Simulation summary

Within r²SCAN, Ta$_2$Nb$_3$C$_5$ (R$\bar{3}$m) (constrained to the Ta$_2$Nb$_3$N$_5$ lattice) is found to have a ⟨d$_{NN}$⟩ of 2.199 angstrom and an average distance from the C site to its 6 nearest neighbors of 2.203 angstrom.

Within GGA-PBEsol, CsRbAgInCl$_6$ (F$\bar{4}$3m) (constrained to the CsRbAgInBr$_6$ lattice) is found to have a ⟨d$_{NN}$⟩ of 2.868 angstrom and an average distance from the Cl site to its 2 nearest neighbors of 2.721 angstrom.

A sheet of TiNI (+4% uniaxial strain along a shortest lattice vector, other dimensions held) was studied in GGA-PBEsol, where its ⟨d$_{NN}$⟩ equals 2.280 angstrom, its geometric thickness (center to center of the outermost atoms) equals 5.650 angstrom, its shortest N nearest-neighbour distance equals 2.005 angstrom and its longest N–X distance (X = first-shell neighbor) equals 2.048 angstrom.

Ga$_2$Cd$_3$SnO$_8$ (Cm) (constrained to the Sc$_2$Cd$_3$SnO$_8$ lattice) was studied in r²SCAN, where its ⟨d$_{NN}$⟩ equals 2.068 angstrom and its average distance from the Ga site to its 6 nearest neighbors equals 2.170 angstrom.